gallium-germanium-tellurium-selenium glass (27 at.% Ga, 5 at.% Ge, 47 at.% Te and 21 at.% Se) | r2SCAN+rVV10 (remark: a learned potential made the glass) | density 5.16 g cm⁻³
Si₃₅.₆B₃.₅O₂₉.₈N₃₁.₁ glass | r2SCAN (remark: a learned potential made the glass) | static dielectric constant 5.457
Al-Li-Ti-O glass (cation ratio Al:Li:Ti = 67:20:13) | r2SCAN+rVV10 (remark: a learned potential made the glass) | Cahill-Watson-Pohl minimum thermal conductivity at room temperature 1.4 W/mK | glass-limit thermal conductivity from Cahill's formula for T ≫ ΘD 1.8 W/mK | longitudinal acoustic velocity 7.48 km s⁻¹ | shear wave velocity 4.16 km s⁻¹
(Al₀.₇₇B₀.₂₃)₂O₃ glass | r2SCAN with HSE06's shift (remark: a learned potential made the glass) | computed Tauc gap 6.013 eV | refractive index (633 nm) 1.631
Ga₂O₃ glass, Ga-site Te (Te_Ga), mean over sites | HSE06 (remark: this method missed its lab check; a learned potential made the glass; only 2 of 6 sites gave a value) | vertical trap level above the valence band edge for q = +3 → +2 3.19 eV | energy separation from the vertical +3 → +2 level up to the conduction band edge 0.57 eV
(Y₀.₇₉Al₀.₁₆La₀.₀₅)₂O₃ glass | r2SCAN+rVV10 (remark: a learned potential made the glass) | electronic dielectric constant 3.80 | static dielectric constant 18.8
germanium-selenium-sulfur glass (26 at.% Ge, 57 at.% Se and 17 at.% S) | r2SCAN+rVV10 (remark: a learned potential made the glass; this method failed its lab check; its conductivities tend to be low) | AF thermal conductivity at room temperature 0.143 W/mK | Dth at room temperature 0.111 mm²/s
amorphous Al51Hf49 oxide | r2SCAN with HSE06's shift (remark: a learned potential made the glass) | computed Tauc gap 5.639 eV | refractive index (633 nm) 1.910
Si-Sr-Ti-B-O glass (cation ratio Si:Sr:Ti:B = 52:31:11:6) | r2SCAN (remark: a learned potential made the glass) | static dielectric constant 8.070
amorphous Hf52Ti26Zr22 oxide | r2SCAN+rVV10 (remark: a learned potential made the glass) | harmonic phonon specific heat at 100 K 0.140 J/(g K) | harmonic phonon specific heat at 150 K 0.216 J/(g K) | harmonic phonon specific heat at 200 K 0.277 J/(g K) | harmonic phonon specific heat at 250 K 0.322 J/(g K) | harmonic phonon specific heat at room temperature 0.356 J/(g K) | harmonic phonon specific heat at 400 K 0.398 J/(g K)
amorphous In63Sn23Si8W6 oxide | r2SCAN+rVV10 (remark: a learned potential made the glass) | harmonic phonon specific heat at 100 K 0.165 J/(g K) | harmonic phonon specific heat at 150 K 0.239 J/(g K) | harmonic phonon specific heat at 200 K 0.295 J/(g K) | harmonic phonon specific heat at 250 K 0.338 J/(g K) | harmonic phonon specific heat at room temperature 0.369 J/(g K) | harmonic phonon specific heat at 400 K 0.410 J/(g K)
LaAlO₃ glass, O vacancy (V_O), mean over sites, Fermi level at the valence band's top, against O2 molecules | r2SCAN (remark: the same calculation in HSE06 failed its lab check; a learned potential made the glass) | ΔEf (charge state +2) 0.66 eV | ΔEf (charge state +1) 3.47 eV | ΔEf (charge state 0) 6.32 eV | ΔEf (charge state -1) 10.25 eV | ΔEf (charge state -2) 14.42 eV
germanium-selenium glass (5 at.% Ge and 95 at.% Se) | r2SCAN+rVV10 (remark: a learned potential made the glass; this method failed its lab check; its conductivities tend to be low) | AF thermal conductivity at room temperature 0.132 W/mK | Dth at room temperature 0.104 mm²/s
ITO glass (Sn:In = 74:26) | r2SCAN with HSE06's shift (remark: a learned potential made the glass) | computed Tauc gap 2.077 eV | refractive index (633 nm) 2.117
Si₁₉.₁B₉.₃Zr₉O₄₇.₆N₁₅ glass | r2SCAN with HSE06's shift (remark: a learned potential made the glass) | computed Tauc gap 4.418 eV | refractive index (633 nm) 1.791
Al₁₅.₂Hf₁₄.₈Zr₁₀O₃₄.₈N₂₅.₂ glass | r2SCAN (remark: a learned potential made the glass) | static dielectric constant 19.313
ZnSnO₃ glass, H interstitial defect (Hᵢ), mean over sites | HSE06 (remark: this method missed its lab check; a learned potential made the glass; only 1 of 6 sites gave a value) | vertical trap level above the valence band edge for q = -1 → 0 0.30 eV | energy separation from the vertical -1 → 0 level up to the conduction band edge 2.19 eV
Si₃₄.₄Sr₃.₈O₄₀.₂N₂₁.₆ glass | HSE06 (remark: a learned potential made the glass) | computed energy gap including band tails 4.471 eV
Si-La-O glass (cation ratio Si:La = 65:35) | a learned potential | density 3.790 g cm⁻³ | atomic density 67.094 atoms/nm³ | mean coordination number (CN) of cations 5.065
amorphous Zn58Sn24Mg18 oxide | r2SCAN+rVV10 (remark: a learned potential made the glass) | harmonic phonon specific heat at 500 K 0.558 J/(g K) | harmonic phonon specific heat at 600 K 0.575 J/(g K)
arsenic-antimony-selenium glass (35 at.% As, 31 at.% Sb and 34 at.% Se) | r2SCAN+rVV10 (remark: a learned potential made the glass; this method failed its lab check; its conductivities tend to be low) | κAF at 600 K 0.158 W/mK
germanium-tellurium-selenium glass (38 at.% Ge, 22 at.% Te and 40 at.% Se) | r2SCAN+rVV10 (remark: a learned potential made the glass) | harmonic phonon specific heat at 100 K 0.205 J/(g K) | harmonic phonon specific heat at 150 K 0.241 J/(g K) | harmonic phonon specific heat at 200 K 0.258 J/(g K) | harmonic phonon specific heat at 250 K 0.267 J/(g K) | harmonic phonon specific heat at room temperature 0.273 J/(g K) | harmonic phonon specific heat at 400 K 0.278 J/(g K)
tin-germanium-selenium glass (5 at.% Sn, 26 at.% Ge and 69 at.% Se) | r2SCAN+rVV10 (remark: a learned potential made the glass; its conductivities tend to be high) | Cahill-Watson-Pohl minimum thermal conductivity at room temperature 0.26 W/mK | glass-limit thermal conductivity from Cahill's formula for T ≫ ΘD 0.27 W/mK | longitudinal acoustic velocity 2.22 km s⁻¹ | shear wave velocity 1.22 km s⁻¹
gallium-germanium-arsenic-selenium glass (17 at.% Ga, 26 at.% Ge, 26 at.% As and 31 at.% Se) | r2SCAN+rVV10 (remark: a learned potential made the glass; this method failed its lab check; its conductivities tend to be low) | AF thermal conductivity at room temperature 0.231 W/mK | Dth at room temperature 0.149 mm²/s
amorphous Si60Ca40 oxide | r2SCAN+rVV10 (remark: a learned potential made the glass) | average Born effective charge of Ca 2.36 e | average Born effective charge of O -1.75 e | average Born effective charge of Si 3.10 e
Nb-doped HfO₂ glass (16 cation % Nb) | r2SCAN+rVV10 (remark: a learned potential made the glass) | Cahill-Watson-Pohl minimum thermal conductivity at room temperature 0.92 W/mK | glass-limit thermal conductivity from Cahill's formula for T ≫ ΘD 1.0 W/mK | longitudinal acoustic velocity 4.82 km s⁻¹ | shear wave velocity 2.53 km s⁻¹
(Hf₀.₅Ti₀.₂₂Zr₀.₁₈Si₀.₁)O₂ glass | r2SCAN (remark: a learned potential made the glass) | static dielectric constant 20.192
antimony-tellurium glass (15 at.% Sb and 85 at.% Te) | r2SCAN+rVV10 (remark: a learned potential made the glass; its conductivities tend to be high) | Cahill-Watson-Pohl minimum thermal conductivity at room temperature 0.22 W/mK | glass-limit thermal conductivity from Cahill's formula for T ≫ ΘD 0.23 W/mK | longitudinal acoustic velocity 2.18 km s⁻¹ | shear wave velocity 1.13 km s⁻¹
Nb-Ta-Zn-Te-O glass (cation ratio Nb:Ta:Zn:Te = 66:13:8:13) | r2SCAN+rVV10 (remark: a learned potential made the glass; this method failed its lab check; its conductivities tend to be low) | κAF at 600 K 0.834 W/mK
Si₃₂.₅Al₂.₁O₆₀.₂N₅.₂ glass | r2SCAN (remark: a learned potential made the glass) | per-atom formation energy -2.720 eV/atom
germanium-tellurium-sulfur glass (40 at.% Ge, 43 at.% Te and 17 at.% S) | r2SCAN+rVV10 (remark: a learned potential made the glass) | harmonic phonon specific heat at 500 K 0.274 J/(g K) | harmonic phonon specific heat at 600 K 0.275 J/(g K)
amorphous Sn59In27Ga14 oxide | r2SCAN+rVV10 (remark: a learned potential made the glass) | density 6.58 g cm⁻³